Task: estimate the r2SCAN result for an In atom (bonded to 6 O; 2.56 Å from the defect) at interstitial H (charge +1; as a hydroxyl; nearest metals Zn at 2.2 Å, In at 2.6 Å, In at 2.7 Å, In at 2.8 Å and In at 2.9 Å) in amorphous oxide with a metal composition of In:Ga:Zn = 10:1:1 (remark: not checked against measurements; a learned potential made the glass; without the cell's charged background, about 0.2 eV higher per unit of positive charge; with the core hole its sign may differ).
Answer: initial-state ΔBE(In 1s) vs. the In mean in the defect-free film 0.10 eV and initial-state chemical shift of the In 1s XPS binding energy from the same atom's defect-free value 0.14 eV

Q: What does r2SCAN give for an In atom (bonded to 6 O; 2.63 Å from the defect) at interstitial H (charge -1; as H on metal; nearest metals In at 1.8 Å, Ga at 2.4 Å, In at 2.6 Å, In at 3.2 Å and Zn at 3.4 Å) in amorphous oxide with a metal composition of In:Ga:Zn = 2:1:1 (remark: not checked against measurements; a learned potential made the glass; usually not the lowest form at this charge; includes a lasting rearrangement of the glass; without the cell's charged background, about 0.2 eV higher per unit of positive charge; with the core hole its sign may differ)?
A: The initial-state ΔBE(In 1s) vs. the In mean in the defect-free film is 0.00 eV and the initial-state chemical shift of the In 1s XPS binding energy from the same atom's defect-free value is 0.48 eV.

Task: estimate the r2SCAN result for an In atom (bonded to 5 O; to 6 O without the defect; 2.15 Å from the defect) at an O vacancy (charge 0; the missing O was bonded to 2 In, 1 Ga and 1 Zn; nearest metals Ga at 1.8 Å, In at 2.1 Å, In at 2.1 Å, Zn at 2.5 Å and Ga at 3.5 Å) in amorphous In-Ga-Zn oxide (In:Ga:Zn = 5:1:3) (remark: not checked against measurements; a learned potential made the glass; with the core hole its sign may differ).
Answer: initial-state ΔBE(In 1s) vs. the In mean in the defect-free film 0.12 eV and initial-state chemical shift of the In 1s XPS binding energy from the same atom's defect-free value 0.21 eV

Task: estimate the r2SCAN result for an In atom (neighbours O at 2.09, 2.17, 2.21, 2.31 and 2.32 Å; H at 1.86 Å; nearest metal Ga at 2.91 Å; 1.86 Å from the defect) at interstitial H (charge -1; as H on metal; nearest metals In at 1.9 Å, In at 2.0 Å, Zn at 2.8 Å, In at 2.9 Å and Ga at 3.2 Å) in amorphous oxide with a metal composition of In:Ga:Zn = 1:4:1 (remark: not checked against measurements; a learned potential made the glass; usually not the lowest form at this charge; without the cell's charged background, about 0.2 eV higher per unit of positive charge; with the core hole its sign may differ).
Answer: initial-state ΔBE(In 1s) vs. the In mean in the defect-free film 0.11 eV and initial-state chemical shift of the In 1s XPS binding energy from the same atom's defect-free value -0.25 eV